Computed values

Ge2Bi2S2Te3 (R3m), ε_biax = +0.8% in the (0001) plane
functional: r²SCAN+rVV10
ε_⊥ (normal to the (0001) plane): -0.833 %

ordered Hf0.5Zr0.5S0.25Se1.75 (P3m1), ε_biax = +3% in the (0001) plane
functional: r²SCAN+rVV10
ε_⊥ (normal to the (0001) plane): -1.529 %

Sb4TeSe3Cl4 (P3m1), ε_biax = -0.8% in the (0001) plane
functional: HSE06+D3
ε_⊥ (normal to the (0001) plane): 0.599 %

Ga2AlN3 (P3m1), -1% biaxial strain in the (0001) plane
functional: hybrid DFT (HSE06)
ε_⊥ (normal to the (0001) plane): 0.472 %

ordered In0.25Sc0.75N (R3m), ε_biax = +3.6% in the (0001) plane
functional: DFT (r2SCAN)
ε_⊥ (normal to the (0001) plane): -2.851 %

CaGe2P2 (R-3m), +1.6% biaxial strain in the (0001) plane
functional: DFT (r2SCAN)
ε_⊥ (normal to the (0001) plane): -1.021 %

Ba-Pt-Cu compound Ba2PtCu (R3m), ε_biax = -0.75% in the (0001) plane
functional: DFT (r2SCAN)
ε_⊥ (normal to the (0001) plane): 0.357 %

titanium tungsten aluminum carbide TiW2AlC2 (P6_3/mmc), ε_biax = +1.5% in the (0001) plane
functional: DFT (r2SCAN)
ε_⊥ (normal to the (0001) plane): -1.088 %

La-Cu-Pb-Sn compound La2Cu2PbSn (P-6m2), ε_biax = +1.6% in the (0001) plane
functional: DFT (r2SCAN)
ε_⊥ (normal to the (0001) plane): -1.598 %

iron cobalt silicide Fe3CoSi4 (R3), ε_biax = +3.6% in the (0001) plane
functional: DFT (PBEsol)
ε_⊥ (normal to the (0001) plane): -2.019 %

9R-barium metasilicate, ε_biax = -0.75% in the (0001) plane
functional: hybrid DFT (HSE06)
ε_⊥ (normal to the (0001) plane): 0.151 %

Ag-Ru compound Ag3Ru4 (R-3m), ε_biax = +1% in the (0001) plane
functional: DFT (r2SCAN)
ε_⊥ (normal to the (0001) plane): -0.656 %

cadmium cyanamide (R-3m), ε_biax = -1.6% in the (0001) plane
functional: hybrid DFT (HSE06)
ε_⊥ (normal to the (0001) plane): 0.954 %

LaZnGeI (R-3m), ε_biax = +2.4% in the (0001) plane
functional: HSE06+D3
ε_⊥ (normal to the (0001) plane): -1.450 %

D019 MoIr3, ε_biax = -0.5% in the (0001) plane
functional: DFT (r2SCAN)
ε_⊥ (normal to the (0001) plane): 0.318 %

niobium ditelluride (P6_3/mmc), ε_biax = +2% in the (0001) plane
functional: r²SCAN+D3(BJ)
ε_⊥ (normal to the (0001) plane): -1.397 %

GaBiSe2Te (P3m1), ε_biax = +1.6% in the (0001) plane
functional: r²SCAN+D3(BJ)
ε_⊥ (normal to the (0001) plane): -1.187 %

BaAl2O4 (P6322), -2.4% biaxial strain in the (0001) plane
functional: hybrid DFT (HSE06)
ε_⊥ (normal to the (0001) plane): 1.095 %

GeAs4STe6 (P-3m1), ε_biax = +0.5% in the (0001) plane
functional: r²SCAN+rVV10
ε_⊥ (normal to the (0001) plane): -0.553 %

zirconium platinum sulfide Zr2PtS6 (P-31m), ε_biax = -1% in the (0001) plane
functional: HSE06+D3
ε_⊥ (normal to the (0001) plane): 0.812 %

sodium indium bismuth iodide Na2InBiI6 (R3), ε_biax = -0.5% in the (0001) plane
functional: hybrid DFT (HSE06)
ε_⊥ (normal to the (0001) plane): 0.526 %

Mg-Ti-Ru compound MgTi3Ru4 (R-3m), ε_biax = +2% in the (0001) plane
functional: DFT (r2SCAN)
ε_⊥ (normal to the (0001) plane): -1.925 %

Ga3Se2S (P3m1), ε_biax = -0.75% in the (0001) plane
functional: HSE06+D3
ε_⊥ (normal to the (0001) plane): 0.568 %

Rb3SbF6 (R3), ε_biax = +1% in the (0001) plane
functional: hybrid DFT (HSE06)
ε_⊥ (normal to the (0001) plane): -0.903 %